tin interstitial in amorphous Ta2O5, charge state +3, EF at midgap, averaged over the lowest-energy site of each cell | r2SCAN+rVV10 on r2SCAN geometries (remark: not checked against measurements; a learned potential made the glass; the glass settled further in some cells) | incorporation energy with respect to bulk Sn -0.62 eV | dissolution energy with respect to a free Sn atom -4.01 eV
Ni2Al3 in P-3m1, In on Ni's site | optB86b-vdW on r2SCAN geometries (remark: not checked against measurements) | defect formation energy of dissolved In, chemical potentials fixed by bulk In and bulk Ni 2.92 eV
Ti2N in P4_2/mnm, No. 136, iron atom occupying a titanium lattice site (FeTi) | RPBE on r2SCAN geometries (remark: not checked against measurements) | defect formation energy of dissolved Fe, chemical potentials fixed by bulk Fe and bulk Ti 2.09 eV
Ni2Si in Pnma, No. 62, sulfur in an interstitial position (S_{i}), lowest-energy site, S referenced to gas-phase S2 | r2SCAN+rVV10 on rescaled r2SCAN geometries (remark: not checked against measurements; the small cell strains the interstitial, raising its energy) | solution energy without ZPE correction 3.73 eV | impurity solution energy after r2SCAN zero-point correction 3.77 eV
RhAl in Pm-3m, No. 221, indium atom occupying an aluminum lattice site (InAl), chemical potentials bounded by the elemental phases or spontaneous vacancy formation, competing compounds not considered | RPBE on r2SCAN geometries (remark: not checked against measurements) | dissolution energy of In from bulk In (Rh-rich) 0.10 eV | dissolution energy of In from bulk In (Al-rich) 1.68 eV
VSi2 in P6222, interstitial B, most stable site, B next to 4 Si and 4 V, B taken from B2H6 with release of H2 | RPBE on rescaled r2SCAN geometries (remark: not checked against measurements) | solution energy without ZPE correction 1.45 eV | impurity solution energy after r2SCAN zero-point correction 1.15 eV
OSG network (SiCOH) of composition Si22C22O33H66 with as many CH3 groups as silicon atoms, one NO molecule, at the minimum-energy site of one simulation cell, centre 2.16 Å from the closest atom of the guest-free glass, closest contact N···H = 2.45 Å | rev-vdW-DF2 on r2SCAN+rVV10 geometries (remark: not checked against measurements; the glass is a bond-switching model; the search can miss sites where the gas takes an electron or reacts) | energy of solution from the gas phase (negative if energetically favourable) -0.22 eV
RuTi in Pm-3m, No. 221, palladium atom occupying a ruthenium lattice site (PdRu), chemical potentials bounded by the elemental phases or spontaneous vacancy formation, competing compounds not considered | r2SCAN meta-GGA (remark: not checked against measurements) | dissolution energy of Pd from bulk Pd (Ru-rich) 0.99 eV | dissolution energy of Pd from bulk Pd (Ti-rich) -0.71 eV
WSi2 in I4/mmm, No. 139, iridium atom occupying a silicon lattice site (IrSi), chemical potentials bounded by the elemental phases or spontaneous vacancy formation, competing compounds not considered | RPBE on r2SCAN geometries (remark: not checked against measurements; may not be converged with the cell's size) | dissolution energy of Ir from bulk Ir (W-rich) 1.92 eV | dissolution energy of Ir from bulk Ir (Si-rich) 2.38 eV
additional W atom in organosilicate glass (SiCOH) containing one CH3 group for every three Si, charge state +2, EF at midgap, averaged over the lowest-energy site of each cell | DD-PBE0 on r2SCAN geometries (remark: not checked against measurements; the glass is a bond-switching model) | dissolution energy with respect to a free W atom -1.12 eV
Ta4N5 in I4/m, No. 87, bismuth atom occupying a tantalum lattice site (BiTa) | optB86b-vdW on r2SCAN geometries (remark: not checked against measurements) | defect formation energy of dissolved Bi, chemical potentials fixed by bulk Bi and bulk Ta 7.62 eV
NbC in Fm-3m, No. 225, palladium atom occupying a niobium lattice site (PdNb) | optB86b-vdW on r2SCAN geometries (remark: not checked against measurements) | defect formation energy of dissolved Pd, chemical potentials fixed by bulk Pd and bulk Nb 4.57 eV